First-principles data

According to hybrid DFT (HSE06), CaCuScSe₃ (space group P2₁/m, No. 11) has a computed bandgap of 1.23 eV.